First-principles data

1. α-GaN, Os substitutional on Ga, charge +3, spin 1, about C3v symmetry, nucleus: Os with 4 N at 1.86 to 1.88 Å, part of the defect and with the most spin: HSE06 hybrid DFT (remark: transition-metal guests' couplings missed their lab check; much of the isotropic part may be the PAW potential's error; the PAW potential made test molecules' isotropic parts too large; the orbital term is left out, and may be large; the isotropic part lacks core polarization; in a test radical the isotropic part was over 25% off the all-electron value) ¹⁸⁹Os isotropic hyperfine coupling constant -230 MHz
2. MgO [Fm-3m, No. 225], Os substitutional on Mg, charge +1, spin 1/2, about D4h symmetry, nucleus: Os with 6 O at 2.07 to 2.14 Å, part of the defect and with the most spin: PBEsol on HSE06 geometries (remark: transition-metal guests' couplings missed their lab check; much of the isotropic part may be the PAW potential's error; the PAW potential made test molecules' isotropic parts too large; the orbital term is left out, and may be large; the isotropic part lacks core polarization) ¹⁸⁹Os isotropic hyperfine coupling constant -217 MHz